Formula; Symmetry; System; Method; Result
Ca2Ru5Ga9; #139; -; r²SCAN with the coupling to phonons; Sommerfeld coefficient γ in r2SCAN, with any correction for spin-orbit coupling 10.71 mJ/(mol K²)
Sc7Ga2Te2; Imm2; -; r²SCAN+rVV10; "largest atomic moment 0.32 μB; magnetisation 0.00 T; size of the spin polarisation at Fermi level 0.00 %; lead of parallel spins over the best other order -5 meV per magnetic atom"
AcN; P63mc; -; r²SCAN+rVV10; "density 8.12 g/cm³; energy above competing phases 29 meV/atom; cohesive energy 5.64 eV/atom"
HfMoN; #129; -; r²SCAN+DMFT at 600 K with no U on the anions, paramagnetic, from the conductivity under 0.5 eV; plasma energy of the conductivity under 0.5 eV by DMFT 4.92 eV
Cs2Mg5Ga3; #139; -; DFT-r2SCAN; energy of formation -0.1 eV per atom
HfZr2C2; #15; -; DFT-r2SCAN; energy of formation -0.8 eV per atom
Hf2TaGe2; #127; (211) surface plane; DFT-r2SCAN; surface energy 2.0 J/m²
zinc perrhenate; #164; -; BSE on r²SCAN; "linear dichroism of the O K edge 1.61 Mb; depth of the O K edge's first peak under the conduction band by the Bethe-Salpeter equation 3.7 eV"